Calculated properties

With r²SCAN+rVV10, we obtain for Y-doped, O-deficient tetragonal Hf0.5Zr0.5O2 (P42/nmc) with Y on 6.25% of cation sites and compensating vacancies on 1.56% of O sites (zero external stress, random alloy modelled by one Hf15Zr15Y2O63 SQS) a cell volume normalised by the number of cation sites of 33.38 Å³. Calculations on tetragonal (P42/nmc) ZrO2 with Ca on 6.25% of the cation sites and compensating vacancies on 3.12% of the O sites (clamped to the polar phase's (111) plane at +2% biaxial strain, in its own lowest orientation, one quasi-random Zr30Ca2O62 cell) with r²SCAN+rVV10 (remark: the tetragonal cell is distorted, and is tetragonal only on average) yield a cell volume normalised by the number of cation sites of 34.37 Å³ and an in-plane film stress, averaged over the two in-plane directions (tensile > 0) of 3.4 GPa. Calculations on polar orthorhombic (Pca21) ZrO2 with Mg on 3.12% of the cation sites and compensating vacancies on 1.56% of the O sites ((001) film at +2% biaxial strain, one quasi-random Zr31MgO63 cell) with r²SCAN+rVV10 yield a cell volume normalised by the number of cation sites of 34.87 Å³, an avg. polar displacement of anions vs. ideal fluorite lattice sites of 0.247 Å and an in-plane film stress, averaged over the two in-plane directions (tensile > 0) of 7.6 GPa. Calculations on wurtzite ZnO with Se on 2.08% of the anion sites (stress-free, Zn48O47Se cell) with r²SCAN+rVV10 yield a cell volume normalised by the number of cation sites of 23.73 Å³, an axial ratio c/a of 1.612 and an average internal structural parameter u of 0.3795. With r²SCAN+rVV10, we obtain for Pca2₁ HfO2 with 37.5% Ce on the cation sites (zero external stress, random alloy modelled by one Hf20Ce12O64 SQS) (remark: the polar phase is strongly distorted) a cell volume normalised by the number of cation sites of 36.15 Å³ and an avg. polar displacement of anions vs. ideal fluorite lattice sites of 0.178 Å. With r²SCAN+rVV10, we obtain for monoclinic P21/c Hf0.5Zr0.5O2 with 3.12% cation-site Mg doping and 1.56% of O sites vacant for charge compensation (+1% biaxial strain relative to the polar phase's (111) plane, lowest-energy orientation for this phase, one Zr16Hf15MgO63 SQS cell) a cell volume normalised by the number of cation sites of 33.12 Å³ and an in-plane film stress, averaged over the two in-plane directions (tensile > 0) of -4.9 GPa. Calculations on polar orthorhombic (Pca21) Hf0.5Zr0.5O2 with Ge on 6.25% of the cation sites ((111) film at +1% biaxial strain, one quasi-random Hf15Zr15Ge2O64 cell, uniform polarization reversal with the polar and spacer layers swapping roles) with r²SCAN+rVV10 (remark: another path to the same state is lower) yield an average volume per cation in the transition-state structure of 35.10 Å³ and a calculated bandgap energy (at the transition state) of 4.7 eV. Calculations on tetragonal (P42/nmc) HfO2 with Sc on 6.25% of the cation sites and compensating vacancies on 1.56% of the O sites (clamped to the polar phase's (111) plane at -3% biaxial strain, in its own lowest orientation, one quasi-random Hf30Sc2O63 cell) with r²SCAN+rVV10 (remark: the tetragonal cell is distorted, and is tetragonal only on average) yield a cell volume normalised by the number of cation sites of 33.78 Å³ and an in-plane film stress, averaged over the two in-plane directions (tensile > 0) of 1.9 GPa.